Simulation summary

- (100)-oriented Mn$_3$Co$_4$Ga surface [I4/mmm], 6.0 Å thick film: r2SCAN avg. NN distance r$_{NN}$ 2.435 angstrom, distance between the top and bottom atomic planes of the slab 4.193 angstrom, minimum atomic pair distance r$_{min}$ 2.409 angstrom
- (100)-oriented Ti$_3$PdAl$_2$ surface [Cmmm], 3.8 Å thick film: r2SCAN avg. NN distance r$_{NN}$ 2.589 angstrom, distance between the top and bottom atomic planes of the slab 2.181 angstrom, minimum atomic pair distance r$_{min}$ 2.525 angstrom